orthorhombic Ba₅Nb₂O₁₀ (Cmc2₁)
functional: DFT (r2SCAN)
CBM effective mass: 1.20 m_0

triclinic Br₆HNb (P1̄)
functional: r²SCAN+rVV10
CBM effective mass: 2.40 m_0

Ag3Hg2In3Te8 (P-4)
functional: r²SCAN+rVV10
CBM effective mass: 0.05 m_0

hexagonal aluminum monoselenide (AlSe) (P6₃/mmc)
functional: r²SCAN+rVV10
CBM effective mass: 0.49 m_0

orthorhombic AsFeP (Pmn2₁)
functional: DFT (r2SCAN)
CBM effective mass: 1.30 m_0

orthorhombic Cu₂PRb₄Sb (Amm2)
functional: r²SCAN+rVV10
CBM effective mass: 0.44 m_0

MnAl2I8 (C2/m)
functional: r²SCAN+U+rVV10
CBM effective mass: 0.92 m_0

orthorhombic K₅O₆Rb₇ (Amm2)
functional: r²SCAN+rVV10
CBM effective mass: 0.41 m_0

monoclinic Er₂Na₃PmS₆ (C2/m)
functional: DFT (r2SCAN)
CBM effective mass: 0.55 m_0

hexagonal Ca₄Cl₆O (P6₃mc)
functional: DFT (r2SCAN)
CBM effective mass: 3.00 m_0

Ti4O7 (P1)
functional: r²SCAN+U
CBM effective mass: 9.30 m_0

monoclinic silver metaphosphate (AgPO₃) (P2₁/c)
functional: DFT (r2SCAN)
CBM effective mass: 0.57 m_0